Computed values

* Ti2RuNi2Al5(101) surface (P4/mmm), 8.6 Å film: HISS work function 3.85 eV
* MgCdZnO3 (P6_3mc), neutral zinc vacancy, 48-atom cell: hybrid DFT (HSE06) (remark: doubtful) calculated widest band gap in the vicinity of the Fermi level 1.111 eV
* CsCaP (P4/nmm), neutral P vacancy, 48-atom cell: r²SCAN+D3(BJ) (remark: doubtful: the moment doesn't fit the electron count, so bands are partly filled on this k-mesh) net spin magnetisation per cell 0.750 μ_B, largest on-site spin moment 0.046 μ_B
* TiMoGe4(110) surface (F222), 8.5 Å film: r²SCAN+SOC (remark: doubtful: it includes the strain energy of another functional's geometry) surface formation energy 1.57 J/m2
* hexagonal GeSb4Te7 (P-3m1), Ag substituting for Sb (site 2 of 2), 1 in 12: r²SCAN+rVV10 calculated widest band gap in the vicinity of the Fermi level 0.371 eV, calculated gap between the highest occupied and lowest unoccupied levels 0.000 eV; vs observed: GeSb4Te7 (amorphous): optical gap = 0.5 eV (film, optical transmission)
* Zr4SnSe10 (C2/m), isolated sheet, 2 layers: BEEF-vdW calculated direct gap E_g,dir 0.663 eV
* K2PdH3Br (Amm2): HSE03 calculated bandgap energy 3.33 eV
* Zr3MoRh2 (P-3m1), palladium incorporated on the rhodium sublattice (site 1 of 3), 1 in 12: vdW-DF-cx density of states within about 0.4 eV of the Fermi energy 0.622 states/eV per atom